Calculated properties

Q: What does r2SCAN meta-GGA give for interstitial Ni in organosilicate glass (SiCOH) with a CH3/Si ratio of 2/3 (charge +1, mean over cells) (remark: not checked against measurements; the glass is a bond-switching model)?
A: The diffusion barrier for 10 Å of travel starting at the global-minimum site is 0.89 eV.

Task: estimate the DD-r2SCAN result for Al(Si)-V(O) in hafnon (HfSiO4) (in its lowest form at each charge) (remark: the supercell may bias an open shell's anisotropy; not checked against measurements).
Answer: minimum principal component of the elastic dipole tensor for q = 0 (positive = expansive) -0.2 eV, median of the three elastic dipole tensor eigenvalues for the defect with charge 0 (positive when the crystal tends to expand) 0.9 eV and largest principal value of the elastic dipole tensor in charge state 0 (positive for lattice expansion) 7.7 eV

Q: What does rev-vdW-DF2 give for Ti(CH3)Cl3 adsorbed on the N(CH3)2-precovered, Si-terminated C54-TiSi2(111) surface (3.7 N(CH3)2/nm²) (1.36 nm² cell) (remark: this method missed its lab check on clean surfaces; an adsorbed state may be short-lived; it binds differently on the clean surface)?
A: The coverage-induced change in adsorption energy from the clean surface (positive if weaker) is 0.56 eV.

Q: What does r2SCAN+rVV10 give for wurtzite AlN with Zn on 8.33% of the cation sites and Zr on 8.33% of the cation sites ((0001) film at -1% biaxial strain, one quasi-random Al40Zn4Zr4N48 cell, uniform polarization reversal through the layered hexagonal structure) (remark: this method missed its lab check; real films switch at far lower fields)?
A: The intrinsic coercive field from the maximum slope of the switching path, forward is 35.2 MV/cm and the intrinsic E_c from the steepest slope of the path (backward) is 35.5 MV/cm.

Task: estimate the harmonic transition-state theory on r2SCAN+rVV10//rev-vdW-DF2 result for the reaction Hf(MeCp)N* → Hf(MeCp)* + N* on Hf/N-terminated HfN(100) (remark: the same calculation in rev-vdW-DF2 missed its lab check on barriers; the saddle has no imaginary mode on a rigid slab).
Answer: log10 of the forward rate coefficient in s⁻¹ at 200 °C -17.2, log10 of the forward rate coefficient in s⁻¹ at 300 °C -12.0, log10 of the forward rate coefficient in s⁻¹ at 400 °C -8.3 and 300 °C reverse rate constant per site at unit coverages, log10(k/s⁻¹) 9.0

Q: What does DD-RSH-CAM give for Pb(Al) in AlGa7As8 (F-43m, #216) (an ordered alloy)?
A: The shortest Pb–As separation, defect charge 0 is 2.70 Å and the Δr(Pb) from the lattice site, q = 0 is 0.02 Å.

Q: What does r2SCAN+rVV10 give for the band of the rock of CH3 bonded to C (mixed with the N-C stretch of CH2 bonded to C and N; C-C stretch of CH3 bonded to C; the 3rd highest in wavenumber of 4 such; one mode per cell) at the reacting site after the step O-H* + Hf(NEtMe)4 → O-Hf(NEtMe)3* + HNEtMe on amorphous SiO2 with a surface OH density of 4.1 nm⁻² (1.5 nm² cell) (remark: such values missed their lab check in r2SCAN+rVV10; one small patch, and a learned potential made the glass; the product may have lower forms)?
A: The harm. freq. is 895 cm^-1 and the harmonic frequency ω of the deuterated analog (D for H) is 724 cm^-1.

Task: estimate the harmonic transition-state theory on rev-vdW-DF2 result for the surface reaction MoO2Cl2_ads → MoO2Cl_ads + Cl_ads on Mo(321) with 7.2 × 10¹⁴ cm⁻² of preadsorbed CH3 (1.11 nm² cell) (remark: this method missed its lab check on clean surfaces' barriers; the barrier may be too high, as the path starts above the reactants' lowest state; the layer rearranges into a higher form than its reference, and a lower one may exist; the search may have missed a lower arrangement of the layer; no saddle was found on the path; may be too fast, as any rise to the separated fragments isn't counted).
Answer: base-10 logarithm of the reaction probability per incident gas molecule at 300 °C, if not blocked by the layer 0.0